Simulation summary

With HSE06+D3(BJ), we obtain for Ga<sub>8</sub>TaTe<sub>7</sub> (C2/m) (near configuration) an average DOS within approximately ±0.4 eV of the Fermi level of 0.166 states/eV per atom.
Calculations on a nanosheet of Zr<sub>2</sub>TiS<sub>6</sub> (C2/m) (1-layer-thick film) with HISS yield a calculated min. direct gap of 2.014 eV.
Calculations on Au2Ni3Sn2 (R-3m) with MACE-MPA-0 (machine-learned potential) yield a mean atomic volume of 16 Å^3/atom.
With mBEEF, we obtain for NiCu<sub>3</sub> (P4/mmm) an average DOS within approximately ±0.2 eV of the Fermi level of 0.518 states/eV per atom and an average Fermi velocity of 5.521 10⁵ m/s.
Calculations on the (010) surface of LaRu2AlO6 (Pmn21) (11.1 Å film) with DFT-HSE06 (remark: doubtful) yield an electron affinity χ of 3.4 eV.
Calculations on a (110) film of Co3Pt2Al (about 8 Å thick ({110} on the underlying tetragonal axes), with Ti for the outermost Al) with DFT-r2SCAN (remark: doubtful) yield an average DOS within approximately ±0.2 eV of the Fermi level of 0.808 states/eV per atom, an electron spin polarization in an energy window around E<sub>F</sub> of -51.85 % and a maximum local spin moment of 2.231 μB.
Calculations on the (11-20) surface of ordered Cd<sub>0.4</sub>Hg<sub>0.2</sub>Zn<sub>0.4</sub>Se (R3m) (film thickness 8.3 Å) with DFT (LDA) yield a calculated min. direct gap of 1.209 eV.
Calculations on Sr-site La (LaSr) in ordered Sr<sub>0.5</sub>Ca<sub>0.5</sub>Bi<sub>3</sub> (P4/mmm) (1/4 substitution) with DFT-HSE06 (remark: doubtful) yield an average DOS within approximately ±0.4 eV of the Fermi level of 0.487 states/eV per atom.
Calculations on the (10-11) surface of MoNi<sub>2</sub> (P6/mmm) (film thickness 10.2 Å) with DFT-HSE06 (remark: doubtful: it includes the strain energy of another functional's geometry) yield a surface energy γ of 2.7 J/m^2.
With WC, we obtain for Ti<sub>4</sub>N (Cmmm) an average DOS within approximately ±0.4 eV of the Fermi level of 0.901 states/eV per atom.
With DFT-HSE06, we obtain for La<sub>3</sub>Pt<sub>3</sub>Ge (P-1) an average DOS within approximately ±0.4 eV of the Fermi level of 0.606 states/eV per atom.
In the lab, LiNbO3 (R3c) shows a formation enthalpy of -1338 kJ/mol. Calculations on ferroelectric LiNbO3 (R3c) with mBEEF yield a formation energy of -2.8 eV/atom.